Formula, System, Functional, Remark, E_B(In 3d5/2) − E_B(substrate In 3d5/2) [eV]
amorphous InGaZnO4 with a surface OH density of 6.9 nm⁻², "surface In atom (bonded to 4 O, and to Cl of the adsorbate; 1.3 Å below the adsorbate-free surface's top heavy atom) beside reacted SiMe3Cl (split into C3H9Si (on O) and Cl (on In)), adsorbate coverage of 0.86 per nm²", PBEsol ΔSCF on r²SCAN+rVV10 geometries, "its lab check passed, but had no case like this; one small patch, and a learned potential made the glass; the surface is metastable, as it has a lower form; other products may be lower", 0.72